Simulation summary

| compound | case | functional | remark | ⁷¹Ga C_Q [MHz] |
|---|---|---|---|---|
| amorphous ternary oxide containing gallium and zinc in a mole ratio of 5 to 1 | Ga atom (bonded to 4 O; 3.29 Å from the defect) at an O vacancy holding one H (charge +1; as H on metal; the missing O was bonded to 2 Ga and 1 Zn; nearest metals Ga at 2.0 Å, Ga at 2.0 Å, Zn at 2.6 Å, Ga at 3.1 Å and Ga at 3.3 Å) | HSE06 on r²SCAN geometries | such values missed their lab check; a learned potential made the glass | 18.8 |